* OH-terminated α-cristobalite SiO2(101) bearing 4.9 single Si–OH groups per square nanometer, C atom (in C16H41N4Nb; bonded to 3 H and C; one of 9 alike) of reacted Nb(NtBu)(NEt2)3 (turned into C16H41N4Nb (with H2 from the slab, on O)), adsorbate coverage of 0.61 per nm²: r2SCAN+rVV10 (remark: other products may be lower) C–H bond length 1.09 Å, bonded C–C distance 1.52 Å, z coordinate relative to the highest non-hydrogen atom of the slab without adsorbate 1.6 Å